According to AM05, MgAgZn (space group P-6m2, hexagonal) has an average volume per atom of 17.1 Å3/atom.
According to PET-OMAD-S (machine-learned potential), Ca2Zn2SeS3 (space group C2, monoclinic) has an enthalpy of formation of -1.30 eV atom⁻¹.
At the DFT (LDA) level, BaMgIn2 (space group Fm-3m, cubic) shows a bulk modulus B0 of 39 GPa.
At the hybrid DFT (HSE06) level, YMnIr2Al (space group I-4m2) (remark: not the ground state) shows a magnetic moment per atom of 0.85 Bohr magnetons per atom.
At the evGW0@r2SCAN level, BaCN2 (space group R-3m, rhombohedral) (biaxial ε∥ = -1%, (0001) plane) shows a theoretical direct band gap of 5.859 eV.
At the DFT (r2SCAN) level, BaSi3In (space group Fmm2, orthorhombic) shows a density of states N(E) averaged over approximately EF ± 0.4 eV of 0.319 states/eV per atom.
According to PBEsol+DMFT, ScIrRh6 (space group Fm-3m, cubic) has a max. long-lived d moment (PM state) of 0.094 μ_B, a highest instantaneous on-site magnetic moment of the d electrons of 1.272 μ_B and a quasiparticle mass enhancement 1/Z of 1.160.
At the PET-OMat-S (machine-learned potential) level, MgSn2ZnSe4 (space group P-42m, tetragonal) shows an enthalpy of formation of -0.53 eV atom⁻¹.